SrNi₄O₈ in R3̄m; r²SCAN+U+rVV10; shear modulus 54 GPa; Young's modulus 137 GPa
La₃Mn₂Sb₃O₁₄ in R3̄m; r²SCAN+U; shear modulus 82 GPa; Young's modulus 212 GPa
ordered Sr₀.₇₅Ca₀.₂₅O in Pm3̄m; r2SCAN; shear modulus 64 GPa; Young's modulus 157 GPa
La₄Ni₃Rh in Pmm2; r2SCAN; shear modulus 14 GPa; Young's modulus 38 GPa
WNiB₂ in Pnma; r2SCAN; shear modulus 169 GPa; Young's modulus 432 GPa
LaGe3 in R-3m; r²SCAN+rVV10; shear modulus 36 GPa; Young's modulus 93 GPa
Zr₄BN₃ in R3̄m; r²SCAN+rVV10; shear modulus 151 GPa; Young's modulus 373 GPa
SrCu2O2 in I41/amd; r2SCAN; shear modulus 30 GPa; Young's modulus 80 GPa
Hf5Ge3B in P63/mcm; r2SCAN; shear modulus 102 GPa; Young's modulus 249 GPa
Bi₁₆PdGe₁₆Te₄₇ in P1; r²SCAN+rVV10; shear modulus 12 GPa; Young's modulus 31 GPa
La₂SnTe in C2/c; r²SCAN+rVV10; shear modulus 29 GPa; Young's modulus 73 GPa
Ca₁₆InV₁₅O₄₈ in P1̄; r²SCAN+U; shear modulus 100 GPa; Young's modulus 254 GPa